According to r2SCAN + SOC, conduction-band electrons in BaMg4Si3 [P4/mmm] (remark: The undoped crystal's own electrons and holes change the coefficient by 10 μV/K or more up to 10²⁰ per cm³ at 300 K, up to 10²⁰ at 600 K and up to 10²⁰ at 900 K, and the second set's often at heavier doping and lower temperature too. Those values, of which some even have their sign reversed, hang on the overlap, and on giving electrons and holes the same relaxation time. r2SCAN can close a real gap. HSE06 gives these bands no gap) has a Seebeck coefficient at 600 K (doping 1e+18 per cm³) of 41 μV/K, a Seebeck coefficient at 600 K (doping 1e+19 per cm³) of 40 μV/K, a Seebeck coefficient at 600 K (doping 1e+20 per cm³) of 27 μV/K and a Seebeck coefficient at 600 K (doping 1e+21 per cm³) of -39 μV/K. At the r2SCAN + SOC level, holes in Na2MgAlF7 [Imma] (remark: The holes are so heavy that they may hop rather than move in bands, which the calculation assumes) shows a Seebeck coefficient at 900 K (doping 1e+18 per cm³) of 892 μV/K, a Seebeck coefficient at 900 K (doping 1e+19 per cm³) of 694 μV/K, a Seebeck coefficient at 900 K (doping 1e+20 per cm³) of 496 μV/K and a Seebeck coefficient at 900 K (doping 1e+21 per cm³) of 298 μV/K. At the r2SCAN level, CdSe4Zn3 [P-43m] shows a band edge's slope at 300 K (valence edge at a fixed lattice) of 0.16 meV/K, a band edge's zero point shift (valence edge at a fixed lattice) of 35 meV and a band edge's shift at 300 K (valence edge at a fixed lattice) of 69 meV. According to r2SCAN, hcp rhenium [P6_3/mmc] has a highest phonon energy of 25 meV. At the HSE06 level, rhombohedral tetraaluminium tricarbide shows an electronic permittivity of 7.07, a refractive index of 2.66, a birefringence of 0.182, a reflectance below the gap of 0.206 and an electronic polarisability of 12.8 Å³ per formula unit. In the lab, it shows a refractive index of 2.7 (at 589 nm, single value). At the r2SCAN+U level, SrMo2O2(P2O7)2 [P21/c] shows a rms displacement at 298 K (Sr, a) of 0.094 Å, a rms displacement at 298 K (Sr, b) of 0.098 Å, a rms displacement at 298 K (Sr, c) of 0.100 Å, a rms displacement at 298 K (Mo, a) of 0.066 Å, a rms displacement at 298 K (Mo, b) of 0.070 Å and a rms displacement at 298 K (Mo, c) of 0.065 Å. At the r2SCAN level, MgNb4O10 [P1] (300 K) shows a lattice thermal conductivity of 6.0 W/(m K), an isotopically pure lattice thermal conductivity of 6.0 W/(m K), a lattice thermal conductivity in 100 nm grains of 3.9 W/(m K), a lattice thermal diffusivity of 2.3 mm²/s, an isochoric heat capacity of 2.63 MJ/(m³ K) and a heat capacity weighted anharmonic linewidth percent of frequency of 1.7. At the r2SCAN+rVV10 level, As2MnS4 [C2/m] (300 K) shows a cubic forces at classical thermal displacements percent of harmonic of 19, a four phonon percent of heat carrying phonons scattering of 7 and a tunnelling percent of conductivity of 13. At the r2SCAN+rVV10 level, magnesium telluride [P6_3/m] (300 K) shows a lattice thermal conductivity within one 100 nm grain (a) of 0.76 W/(m K), a lattice thermal conductivity within one 100 nm grain (b) of 0.76 W/(m K) and a lattice thermal conductivity within one 100 nm grain (c) of 2.4 W/(m K). According to r2SCAN+U, manganese(II) aluminate [Imma] has a rms displacement at 298 K (Mn, a) of 0.070 Å, a rms displacement at 298 K (Mn, b) of 0.066 Å, a rms displacement at 298 K (Mn, c) of 0.068 Å, a rms displacement at 298 K (Al, a) of 0.064 Å, a rms displacement at 298 K (Al, b) of 0.059 Å and a rms displacement at 298 K (Al, c) of 0.057 Å. At the r2SCAN level, GaN2Ti4 [Cmcm] shows a plasma energy of 3.1 eV, a root mean square Fermi speed of 0.31 ×10⁶ m/s, a coupling weighted logarithmic mean phonon energy of 30 meV, a coupling weighted root mean square phonon energy of 38 meV, a lambda times mean square phonon energy of 450 meV² and a phonon energy below which half of lambda lies of 30 meV. According to r2SCAN, BaSrSn [Pnma] (at 600 K) has a lattice thermal conductivity of 0.56 W/(m K), an isotopically pure lattice thermal conductivity of 0.56 W/(m K), a lattice thermal conductivity in 100 nm grains of 0.50 W/(m K), a lattice thermal diffusivity of 0.56 mm²/s, an isochoric heat capacity of 0.99 MJ/(m³ K) and a heat capacity weighted anharmonic linewidth percent of frequency of 4.2. According to r2SCAN, Cu4Se4Ti [I-42m] has a strongest infrared line of 331 cm-1, a strongest infrared line's intensity of 341 km/mol, a total infrared intensity of 642 km/mol and a highest polar longitudinal frequency of 339 cm-1. At the r2SCAN level, Al5C3N [P6_3/mmc] shows a band gap's slope at 300 K of -0.42 meV/K, a band gap's zero point shift of -275 meV, a band gap's shift at 300 K of -338 meV, a band gap's change from 0 to 300 K of -63 meV and a mean electronic permittivity of 6.50. At the r2SCAN level, Na2O7P2Pd [C2/c] shows a static dielectric constant of 5.3. At the r2SCAN level, LiSr3OsO6 [R-3c] (at 300 K) shows a frequency below which heat is carried (50%) of 58 cm-1 and a frequency below which heat is carried (90%) of 145 cm-1. According to r2SCAN, Sr2TcO4 [I4/mmm] has a highest phonon frequency of 835 cm-1, a highest longitudinal phonon frequency at gamma of 770 cm-1, a mean phonon frequency of 298 cm-1, a Debye temperature of the mean phonon frequency of 573 K, a widest phonon gap of 32 cm-1 and a zero point energy of 55.5 meV/atom. At the HSE06 + SOC level, p-type conduction in titanite-type CaGe2O5 [C2/c] shows a Seebeck coefficient at 900 K (doping 1e+18 per cm³) of 814 μV/K, a Seebeck coefficient at 900 K (doping 1e+19 per cm³) of 615 μV/K, a Seebeck coefficient at 900 K (doping 1e+20 per cm³) of 417 μV/K and a Seebeck coefficient at 900 K (doping 1e+21 per cm³) of 218 μV/K. According to r2SCAN+U, C2MnO6Zn [R-3] (600 K) has a median free path (heat carriers) of 6.0 nm, a median speed (heat carriers) of 3.2 km/s and a median lifetime (heat carriers) of 1.8 ps. According to r2SCAN+rVV10, BaCuInSe3 [Cmcm] (300 K) has a frequency below which heat is carried (50%) of 41 cm-1 and a frequency below which heat is carried (90%) of 103 cm-1. According to r2SCAN + SOC, conduction-band electrons in La4O4SSe2 [Amm2] has a Seebeck coefficient at 600 K (doping 1e+18 per cm³) of -599 μV/K, a Seebeck coefficient at 600 K (doping 1e+19 per cm³) of -403 μV/K, a Seebeck coefficient at 600 K (doping 1e+20 per cm³) of -219 μV/K and a Seebeck coefficient at 600 K (doping 1e+21 per cm³) of -76 μV/K. At the r2SCAN level, In7AlP8 [F-43m] shows a band edge's slope at 300 K (valence edge at a fixed lattice) of 0.13 meV/K, a band edge's zero point shift (valence edge at a fixed lattice) of 28 meV and a band edge's shift at 300 K (valence edge at a fixed lattice) of 55 meV. According to r2SCAN, RuSc2Si2 [C2/m] has a highest phonon frequency of 439 cm-1, a mean phonon frequency of 240 cm-1, a Debye temperature of the mean phonon frequency of 460 K, a widest phonon gap of 19 cm-1, a zero point energy of 44.6 meV/atom and an isochoric specific heat at 298 K of 0.446 J/(g K). According to HSE06, Zr(H2PO4)(PO4)·2H2O [P21] has an electronic permittivity of 2.42, a refractive index of 1.56, a birefringence of 0.053, a reflectance below the gap of 0.047 and an electronic polarisability of 16.4 Å³ per formula unit. At the r2SCAN+rVV10 level, chromium disulfide [R3m] (600 K) shows a lattice thermal conductivity within one 100 nm grain (a) of 21 W/(m K), a lattice thermal conductivity within one 100 nm grain (b) of 21 W/(m K) and a lattice thermal conductivity within one 100 nm grain (c) of 0.85 W/(m K). According to r2SCAN, O8SnZr3 [P-43m] has an electron Frohlich coupling of 3.35, an electron polaron binding of 238 meV, an electron polaron mass of 3.7 m_e, a hole Frohlich coupling of 5.30, a hole polaron binding of 389 meV and a mean longitudinal polar phonon of 68 meV. At the r2SCAN+U and HSE06 level, Cs2V5O13 [I4mm] shows a largest harvesting figure of 1.1 GPa. According to r2SCAN+U + SOC, BaNiO2 [Cmcm] has a undoped Seebeck coefficient (a, 900 K) of -767 μV/K, a undoped Seebeck coefficient (b, 900 K) of -952 μV/K and a undoped Seebeck coefficient (c, 900 K) of 416 μV/K. According to r2SCAN, La5Nb2O12 [C2/m] has a percent change of axes for 1 percent of volume (a) of 0.28, a percent change of axes for 1 percent of volume (b) of 0.34 and a percent change of axes for 1 percent of volume (c) of 0.39. According to r2SCAN + SOC, p-type conduction in cubic trisodium bismuthide (remark: The undoped crystal's own electrons and holes change the coefficient by 10 μV/K or more up to 10¹⁹ per cm³ at 300 K, up to 10²⁰ at 600 K and up to 10²⁰ at 900 K, and the second set's often at heavier doping and lower temperature too. Those values, of which some even have their sign reversed, hang on the gap, and on giving electrons and holes the same relaxation time. r2SCAN can close a real gap. HSE06 gives these bands no gap) has a Seebeck coefficient at 600 K (doping 1e+18 per cm³) of -61 μV/K, a Seebeck coefficient at 600 K (doping 1e+19 per cm³) of 15 μV/K, a Seebeck coefficient at 600 K (doping 1e+20 per cm³) of 201 μV/K and a Seebeck coefficient at 600 K (doping 1e+21 per cm³) of 94 μV/K. At the r2SCAN + SOC level, conduction-band electrons in weberite-type Ag2AlF7Zn shows a Seebeck coefficient at 900 K (doping 1e+18 per cm³) of -557 μV/K, a Seebeck coefficient at 900 K (doping 1e+19 per cm³) of -360 μV/K and a Seebeck coefficient at 900 K (doping 1e+20 per cm³) of -174 μV/K. According to r2SCAN, CuIn2 [Fm-3m] has a resistivity rise at 300 K of 0.35 % per K, a resistivity at 77 K of 0.93 μΩ cm, a resistivity of 8nm wire along best of three axes at 300 K of 15 μΩ cm, a current weighted mean free path at 300 K of 20 nm, a Drude lifetime at 300 K of 14 fs and an electronic thermal conductivity by Wiedemann Franz at 300 K of 150 W/(m K).